Computed values

crystal; theory; remark; dissociation energy (T = 0 K) [eV]
loss of I⁻ from gaseous MnI(CO)4⁻ to give Mn(CO)4; ωB97M-V//ωB97X-D3(BJ); "not checked against measurements; a ground state's spin is unsure"; 2.25
gas-phase dissociation MoCl4(OEt)⁻ → MoCl4⁻ + OEt; ωB97M-V//ωB97X-D3(BJ); "not checked against measurements; a structure keeps a stray imaginary mode"; 3.01